Computed values

| formula | case | method | remark | ¹¹⁵In quadrupole coupling C_Q (eQV_zz/h) [MHz] | quadrupolar asymmetry parameter ηQ |
|---|---|---|---|---|---|
| InGaZnO4 in the amorphous state | In atom (bonded to 6 O at 2.10 to 2.40 Å), quenched sample no. 5, free of defects | r²SCAN | such values missed their lab check, which had only other elements; a learned potential made the glass | -231 | 0.43 |